Simulation summary

Task: estimate the r²SCAN result for a neutral Ti vacancy (site 1 of 3) in ZrTi3O8 (P2) (24-atom cell, from the pure elements).
Answer: E_form 16.28 eV

Task: estimate the LDA result for a hcp Sc(10-11) slab (5.0 Å film).
Answer: electron work function 3.44 eV
When Sc (hcp, P63/mmc) is measured, the work function is 3.5 eV.

Task: estimate the GGA-PBE result for an α-Sn(001) slab (10.0 Å film, hydrogen-capped).
Answer: nucleus-to-nucleus film thickness excluding hydrogen atoms 8.166 Å and d_min (non-H atoms only) 2.852 Å

Task: estimate the GGA-PBE result for ScInAl2O6 (R3).
Answer: static k value 15.1

Task: estimate the PET-OMat-S (machine-learned potential) result for ordered Na0.25Li0.75Cl (Pm-3m, #221).
Answer: volume per atom 18.8 Å^3/atom

Task: estimate the MACE-MPA-0 (machine-learned potential) result for As substituting for Si in ordered Ta3Ge0.5Si0.5 (Pm-3, #200) (1 in 4).
Answer: energy of substitution 0.54 eV

Q: What does GGA-PBEsol give for an IrPtCoAl3(110) slab (P4mm, #99) (4.1 Å film)?
A: The electron work function is 4.87 eV.

Q: What does MEAM (force field) give for a Mn(111) slab (Fm-3m, #225) (14.0 Å film)?
A: The E_surf is 1.33 J/m^2.

Q: What does revPBE+SOC give for ordered KAl0.5In0.5Te2 (I-42m, #121)?
A: The hole effective mass m_h* harmonically averaged over directions is 0.680 m_e.

Task: estimate the WC result for the (100) surface of theta-Al2O3 (C2/m) (5.8 Å film).
Answer: E_vac − E_CBM 3.00 eV
Experiment gives Al2O3 (amorphous) an electron affinity of 3 eV.

Task: estimate the GGA-PBEsol result for a 2D sheet of ordered FeS0.5Te0.25Se0.25 (remark: doubtful: the cell and its end members may not have kept one structure).
Answer: enthalpy of mixing from the two-dimensional end members Fe2SSe and Fe2STe of the same structure type -0.81 meV/atom

Task: estimate the r2SCAN+SOC result for a TiGa3(111) slab (Pm-3m, #221) (11.4 Å film) (remark: doubtful: it includes the strain energy of another functional's geometry).
Answer: E_surf 0.43 J/m^2